First-principles data

GeH₃–SiH₃ + H₃O⁺(aq) (Ge–Si acid hydrolysis, SiGe cluster model) (1 M etchant, +3 explicit H2O, direct reaction, no adduct formed) was studied in ωB97M-V/SMD//B3LYP-D4 (remark: this method missed its lab check; the change with temperature is unreliable; ωB97M-V's barriers for Ge and SiGe are far above those from measured etch rates), where its Gibbs energy barrier at 80 °C (largest rise from the reactants or any minimum reached first) equals 212.9 kJ/mol, its log10 of the Eyring rate per bond in s⁻¹ (80 °C, 1 mol/L of etchant) equals -18.6, its Gibbs energy barrier at 160 °C (largest rise from the reactants or any minimum reached first) equals 226.1 kJ/mol and its log10 of the Eyring rate per bond in s⁻¹ (160 °C, 1 mol/L of etchant) equals -14.3. the reaction of the HF₂⁻ anion with SiH₂(GeH₃)–OH (model compound for SiGe) that cleaves the Si–O linkage in water (3 added explicit waters, c(etchant) = 1 mol/L, along the associative path) was studied in ωB97M-V/SMD//B3LYP-D4 (remark: this method missed its lab check; the change with temperature is unreliable; rough, as its top isn't a saddle), where its Gibbs energy barrier at 80 °C (largest rise from the reactants or any minimum reached first) equals 61.6 kJ/mol and its log10 of the Eyring rate per bond in s⁻¹ (80 °C, 1 mol/L of etchant) equals 3.7. the aqueous-phase hydrolysis of the Al-O linkage by water in the Al(OH)F(H₂O)-OAl(OH)₂(H₂O) cluster representing Al₂O₃ (hydrolytic cleavage in neat water with 3 additional explicit waters) was studied in ωB97M-V/SMD//B3LYP-D4 (remark: this method missed its lab check; the change with temperature is unreliable; the metal has fewer neighbors than in many solids, so may react far more easily than its film; the metal may hold too few waters; ωB97M-V's barriers on metals are below measured ones; forms with a further bridge, which can be much lower, were left out), where its Gibbs energy barrier at 80 °C (largest rise from the reactants or any minimum reached first) equals 47.2 kJ/mol, its log10 of the Eyring rate per bond in s⁻¹ (80 °C, in pure water) equals 5.9, its Gibbs energy barrier at 160 °C (largest rise from the reactants or any minimum reached first) equals 49.0 kJ/mol and its log10 of the Eyring rate per bond in s⁻¹ (160 °C, in pure water) equals 7.0. the Si-N cleavage reaction in silicon nitride wet etching by aqueous HF₂⁻ (model cluster SiF₃-NHSi(NH₂)₃) (3 added explicit waters, c(etchant) = 1 mol/L, along the associative path) was studied in ωB97M-V/SMD//B3LYP-D4 (remark: this method missed its lab check; the change with temperature is unreliable; another path, with a much lower barrier, may be taken instead; ωB97M-V's Si-N barriers are far below those from measured etch rates), where its Gibbs energy barrier at 80 °C (largest rise from the reactants or any minimum reached first) equals 47.6 kJ/mol and its log10 of the Eyring rate per bond in s⁻¹ (80 °C, 1 mol/L of etchant) equals 5.8. aqueous-phase Si–O bond scission in the SiO₂ cluster model Si(OH)F₂-OSi(OH)₃ by HF in the presence of H₃PO₄ (microsolvated by 3 additional H2O, c(preassociated etchant) = 1 mol/L, associative path) was studied in ωB97M-V/SMD//B3LYP-D4 (remark: this method missed its lab check; the change with temperature is unreliable), where its Gibbs energy barrier at 80 °C (largest rise from the reactants or any minimum reached first) equals 50.0 kJ/mol, its log10 of the Eyring rate per bond in s⁻¹ (80 °C, 1 mol/L of preassociated etchant) equals 5.5, its Gibbs energy barrier at 160 °C (largest rise from the reactants or any minimum reached first) equals 68.5 kJ/mol and its log10 of the Eyring rate per bond in s⁻¹ (160 °C, 1 mol/L of preassociated etchant) equals 4.7. Si–Ge bond cleavage in SiF₃-Ge(GeH₃)₃ (a cluster model of SiGe) by HF in aqueous solution (3 added explicit waters, c(etchant) = 1 mol/L, along the associative path) was studied in ωB97M-V/SMD//B3LYP-D4 (remark: this method missed its lab check; the change with temperature is unreliable; B3LYP-D4 and ωB97M-V disagree, so the saddle may be misplaced; a lower path may exist; ωB97M-V's barriers for Ge and SiGe are far above those from measured etch rates), where its Gibbs energy barrier at 80 °C (largest rise from the reactants or any minimum reached first) equals 82.6 kJ/mol and its log10 of the Eyring rate per bond in s⁻¹ (80 °C, 1 mol/L of etchant) equals 0.6. Within ωB97M-V/SMD//B3LYP-D4, the aqueous oxidation of the Si-Si bond of SiHF2-SiH3 (a cluster model of silicon) by H2SO5 (3 further explicit waters, etchant at 1 mol/L, its parts already together, multistep oxidation) (remark: this method missed its lab check; the change with temperature is unreliable) is found to have a Gibbs energy barrier at 80 °C (largest rise from the reactants or any minimum reached first) of 80.3 kJ/mol, a log10 of the Eyring rate per bond in s⁻¹ (80 °C, 1 mol/L of preassociated etchant) of 1.0, a Gibbs energy barrier at 130 °C (largest rise from the reactants or any minimum reached first) of 89.8 kJ/mol and a log10 of the Eyring rate per bond in s⁻¹ (130 °C, 1 mol/L of preassociated etchant) of 1.3. Within ωB97M-V/SMD//B3LYP-D4, the aqueous SiH(SiH₃)F-H + OH⁻ reaction (Si-H cleavage, Si cluster model) (3 added explicit waters, c(etchant) = 1 mol/L, along the associative path) (remark: this method missed its lab check; the change with temperature is unreliable; another path, with a much lower barrier, may be taken instead; rough, as its top isn't a saddle) is found to have a Gibbs energy barrier at 80 °C (largest rise from the reactants or any minimum reached first) of 41.8 kJ/mol and a log10 of the Eyring rate per bond in s⁻¹ (80 °C, 1 mol/L of etchant) of 6.7.